Computed values

We ran r2SCAN+rVV10 on AlN(10-10), with one OH on each top Al and one H on each top N, after replacing 4.3 OH per nm² by F (0.93 nm² cell) (remark: the starting surface has a lower form) and found that its mean Bader charge before the modification (surface Al bonded to 1 F of the added atoms) is 2.52 e, its mean Bader charge after the modification (surface Al bonded to 1 F of the added atoms) is 2.53 e, its mean length of the intact back bonds to N before the modification (surface Al bonded to 1 F of the added atoms) is 1.893 Å and its mean length of the intact back bonds to N after the modification (surface Al bonded to 1 F of the added atoms) is 1.887 Å. When heavily phosphorus-doped SiGe (F-43m, 1.5×10²¹ dopant atoms/cm³ on 6.25% of the germanium sites) (ordered alloy, periodic array of neutral dopants, at the undoped r2SCAN lattice, no spin-orbit coupling) is calculated with TASK on r2SCAN geometries (remark: the same calculation in HSE06 missed its lab check; the sampled k-points may miss some valleys), the optical effective mass (undoped host with as many electrons in jellium) is 0.380 m_e and the unscreened plasma energy (undoped host with as many electrons in jellium) is 2.31 eV. We ran r2SCAN+rVV10 on Zn/W co-doped zinc-blende AlN (25% Zn and 8.33% W, as fractions of cation sites) (stress-free, one quasi-random Al32Zn12W4N48 cell) (remark: not checked against measurements) and found that its lattice constant a is 4.452 Å. When an isolated 1.09 nm thick (110) slab of iridium (Ir) in Fm-3m, no. 225 (8 atomic layers, with 9.5 O atoms/nm² adsorbed in an ordered layer on the top face, 300 K, current along [1-10]) is calculated with RPBE on rescaled r2SCAN geometries (remark: not checked against measurements), the ballistic conductance per width is 19.5 G₀/nm, the ballistic conductance per cross-sectional area is 1.38 ×10¹⁵ S/m², the ratio to the bulk's ballistic conductance per area is 0.691 and the ratio to the bulk's conductivity (at the same constant relaxation time) is 0.417.